Computed values

Hg$_6$SSe$_2$Te$_3$ [P3m1, trigonal], neutral selenium monovacancy (V$_\text{Se}$) (site 2 of 2), 36-atom cell by DFT-r2SCAN (remark: doubtful) -> net spin magnetic moment per cell 0.222 μB, maximum local spin moment 0.044 μB
MgGeN$_2$ (magnesium germanium nitride) [P3m1, trigonal], indium-on-germanium substitution (In$_\text{Ge}$), 1 in 9 by DFT-PBE -> net spin magnetic moment per cell 0.997 μB, maximum local spin moment 0.131 μB